DFT (PBEsol) predicts that Co<sub>3</sub>Pt<sub>3</sub>Ni<sub>2</sub> in Immm has a net magnetic moment μ of 1.01 μB per atom.
DFT (PBEsol) gives the (110) surface of FeCo2Pt5Ni2 in P2/m (4.6 Å film) a net magnetic moment μ of 1.06 μB per atom.